* barium oxide (BaO) [P42/mnm]: r²SCAN computed electronic band gap 1.97 eV; vs expt.: BaO (phase not stated): band gap 3.98 eV (2 K, direct, at X)